Calculated properties

According to rev-vdW-DF2, Pt2VS2Se4 [P3m1] (AFM, alternating (10-10) planes) has a net magnetization of 0.00 μ_B/atom.
According to WC, NiCs2F5 [P4/mmm] has a net magnetization of 0.00 μ_B/atom.